r2SCAN with half a core hole gives an O atom (neighbours Ga at 1.95 Å (which has 4 O), Ga at 1.99 Å (5 O), Zn at 2.01 Å (4 O), In at 2.23 Å (5 O)) in melt-quenched amorphous InGaZnO4 (quench rate 270 K/ps) (non-defective cell, melt-quench realization 4, spectrum broadened by 1 eV, photon energies calibrated using the experimental ZnO peak) (remark: not checked against measurements; a learned potential made the glass) an O K-edge absorption cross section at the 1st of 4 peaks of 0.89 Mb, an O K-edge XAS peak cross-section (peak 2 of 4) of 0.89 Mb, an O K-edge NEXAFS cross section at the 3rd of 4 maxima of 1.05 Mb and a photoabsorption cross-section σ at O K-edge peak 4 of 4 of 0.44 Mb.